First-principles data

| formula | symmetry | system | functional | remark | result |
|---|---|---|---|---|---|
| Al2O3/Al0.25Ga0.75N(0001) | - | O atom (bonded to 3 Al at 1.79 to 1.83 Å; 3.2 Å from the defect's centre; 2.9 Å into the amorphous Al2O3 from the interface at the Ga face (0001) of Al0.25Ga0.75N) at a Ga dangling bond (backed by three N) with added F (charge 0; 0.2 Å into the Al0.25Ga0.75N from the interface at the Ga face (0001) of Al0.25Ga0.75N) in a stack | r²SCAN ΔSCF on HSE06 geometries | atoms' shifts narrowly missed their lab check; one small model of the interface; the glass has partly ordered | E_B − ⟨E_B⟩ for O 1s (average taken inside the amorphous Al2O3 without the defect) 0.01 eV |
| amorphous Ga-Zn-O with Ga:Zn = 5:1 | - | O atom (bonded to 3 Ga; 3.43 Å from the defect) at interstitial H (charge -1; as a hydroxyl; nearest metals Ga at 2.5 Å, Ga at 2.8 Å, Ga at 2.8 Å, Ga at 2.8 Å and Zn at 3.2 Å) | HSE06 on r²SCAN geometries | such values missed their lab check; a learned potential made the glass; metals trap two of the electrons | nuclear quadrupole coupling constant C_Q of ¹⁷O 4.07 MHz |
| Ru(0001), with a quarter layer of O in hcp hollows (2×2) | - | band of the bend of CH bonded to two C and Ru (mixed with the C-C stretch of CH bonded to two C and Ru; the 4th highest in wavenumber of 7 such; 6 modes per cell) at the reacting site after the step RuCp2 → Ru(C5H5)* + C5H5*, 1.0 nm² cell | rev-vdW-DF2 | such values missed their lab check in r2SCAN+rVV10; another conformer than in r2SCAN+rVV10; the product may have lower forms | intensity-weighted band centre (harmonic) 1010 cm-1 |
| monoclinic hafnium dioxide | P21/c, no. 14 | sulfur-calcium pair (S_O–Ca_Hf), charge -1, spin 1/2, on the O site with 3 Hf at a mean 2.08 Å, about C1 symmetry, nucleus: O with 3 Hf at 2.08 to 2.15 Å, 2.57 Å from the atom with the most spin | HSE06 | this charge is never the stable one | ¹⁷O A-tensor eigenvalue of smallest magnitude -2.31 MHz; ¹⁷O HFC principal value A_ii (second largest in magnitude) -2.58 MHz; ¹⁷O HFC principal value A_ii (greatest in magnitude) -17.2 MHz; core-polarization contribution to the ¹⁷O isotropic hyperfine coupling constant 3.82 MHz |
| cubic NiAl (nickel monoaluminide) | Pm-3m, no. 221 | manganese–oxygen pair, where manganese replaces aluminum and oxygen is displaced from the center of a vacant nickel site,, CsCl type structure, 108-site supercell, 4.52 Å apart, on lattice sites 4.75 Å apart, sharing no host neighbours, O beside 4 Al and 1 Ni | r2SCAN | - | atomic magnetic moment of manganese 3.77 μ_B; atomic magnetic moment of oxygen 0.00 μ_B |
| the reaction Al(N(CH3)2)F* → AlF* + N(CH3)2* on Al-terminated Ni2Al3(10-11) | - | - | harmonic transition-state theory on RPBE//rev-vdW-DF2 | - | 200 °C forward rate constant, log10(k/s⁻¹) 5.2; 300 °C forward rate constant, log10(k/s⁻¹) 6.6; 400 °C forward rate constant, log10(k/s⁻¹) 7.6; log10 of the site-normalized backward rate constant in s⁻¹ at unit coverages, 300 °C 2.6 |
| monoclinic zirconium oxide | - | nickel replacing zirconium (Ni_Zr), charge +2, spin 1, about C1 symmetry | DD-PBE0 on HSE06 geometries | a lower, rearranged state exists | combined contribution of all nickel atoms to the net spin magnetisation -0.03 electrons; combined contribution of all oxygen atoms to the net spin magnetisation 2.09 electrons; combined contribution of all zirconium atoms to the net spin magnetisation -0.06 electrons |
| uncovered (111) face of copper | - | surface Cu atom (bonded to 9 Cu, and to Al of the adsorbate; level with the adsorbate-free surface's top heavy atom; one of 3 alike) beside the adsorbed product of the step AlMe2* → AlMe* + Me* (earlier: AlMe3 monomer dissociates at its bond to Me), coverage 1.14 per nm² | r²SCAN+rVV10 | the product may have lower forms | shortest Cu–Cu bond 2.48 Å; longest Cu-Cu bond distance 2.57 Å; d(Cu–Al_ads) 2.40 Å |